Simulation summary

BAlNP (space group Pmc2₁) was studied in HSE06@PBE, where its theoretical band-gap energy equals 1.58 eV. The point defect Bᵢ (q = 0) in ScTaC₂ (space group R3̄m) (28-atom cell, from the pure elements) was studied in DFT-PBE, where its E_f equals 2.17 eV. Cs3KCl4 (space group Pm-3m) was studied in DFT-PBE, where its theoretical band-gap energy equals 4.69 eV. Within DFT (LDA), ordered Zr₀.₅Ti₀.₅Se₂ (space group P2/m) is found to have a theoretical band-gap energy of 0.00 eV. Within MACE-MPA-0 (machine-learned potential), the point defect Hf_Ac in actinium mononitride (AcN) (space group P6₃mc) (1 in 18) is found to have a ΔE_sub of -1.45 eV. Within hybrid DFT (HSE06), a freestanding sheet of tantalum(IV) sulfide (TaS₂) (remark: doubtful: this k-mesh is coarse for a metal) is found to have a work function of 6.02 eV. Within DFT-PBEsol, the (112̄0) Al₂CS surface (space group P3m1) (8.6 Å film) is found to have an IP of 4.76 eV. HfZrGe2O8 (space group I-4m2) was studied in DFT (LDA), where its volume equals 11.4 A^3/atom. The (001) surface of rock-salt TiN (space group Fm-3m) (6.3 Å film) was studied in DFT-PBEsol, where its average DOS within approximately ±0.2 eV of the Fermi level equals 0.386 states/eV per atom. the (001) ordered W₀.₅Mo₀.₅ surface (space group P2₁/m) (20.7 Å film) was studied in DFT-PBE, where its surface energy σ equals 2.99 J/m^2. the (112̄0) CuZn surface (space group R3̄m) (3.9 Å film) was studied in DFT-PBEsol, where its surface energy σ equals 1.54 J/m^2. Within DFT-PBEsol, the point defect Al_Sc (q = 0) in YScAl₂N₄ (space group P2/m) (32-atom cell, from the pure elements) is found to have an E_f of 1.97 eV. Within PBE0, Mo2SSe3 (space group P3m1) is found to have a theoretical largest spacing between adjacent energy levels near the Fermi level of 1.907 eV and a theoretical HOMO-LUMO gap of 1.907 eV. A freestanding sheet of GeBiSbTe₄ (space group R3m) (1 layer) was studied in MS2 (remark: doubtful), where its IP equals 5.06 eV. Within DFT-PBE, TiSnO₄ (space group P2₁/c) (remark: doubtful: it includes the strain energy of another functional's geometry) is found to have a ΔE_mix vs. Pa3̄ SnO₂ and Pa3̄ TiO₂ of 5.742 meV atom⁻¹. the (110) LaMgSi surface (space group I4₁md) (4.6 Å film) was studied in DFT (LDA), where its work function equals 3.49 eV.